First-principles data

Q: What does r2SCAN give for tetragonal Ti<sub>2</sub>TaZnC in P4/mmm?
A: The CIELAB lightness is 78, the CIELAB a* is 1, the CIE 1976 b* coordinate is -5 and the CIE 1976 a,b chroma is 5.

Task: estimate the r2SCAN result for tetragonal La<sub>2</sub>Pt<sub>4</sub>Ga<sub>3</sub>Sn in P-4m2.
Answer: CIELAB lightness 78, CIELAB a* 0.00, CIE 1976 b* coordinate 9 and CIE 1976 a,b chroma 9

Task: estimate the r2SCAN result for SrIr4B4 in P42/n.
Answer: CIELAB lightness 74, CIELAB a* -1, CIE 1976 b* coordinate 2 and CIE 1976 a,b chroma 2

Task: estimate the r2SCAN result for monoclinic Zr<sub>7</sub>In<sub>3</sub> in C2/m.
Answer: CIELAB lightness 79, CIELAB a* 0.00, CIE 1976 b* coordinate 4 and CIE 1976 a,b chroma 4

Task: estimate the r2SCAN result for cubic HfTiRhIr in F-43m.
Answer: CIELAB lightness 66, CIELAB a* 5, CIE 1976 b* coordinate -6 and CIE 1976 a,b chroma 8

Task: estimate the r2SCAN result for orthorhombic YMg<sub>2</sub>Pd in Cmcm.
Answer: CIELAB lightness 85, CIELAB a* 0.00, CIE 1976 b* coordinate 1 and CIE 1976 a,b chroma 1

Task: estimate the r2SCAN result for monoclinic ZrPd<sub>8</sub>Zn<sub>2</sub> in C2/m.
Answer: CIELAB lightness 81, CIELAB a* 1, CIE 1976 b* coordinate 0.00 and CIE 1976 a,b chroma 1

Q: What does r2SCAN give for orthorhombic BaNi<sub>2</sub>P<sub>4</sub> in Fddd?
A: The CIELAB lightness is 71, the CIELAB a* is -2, the CIE 1976 b* coordinate is 2 and the CIE 1976 a,b chroma is 3.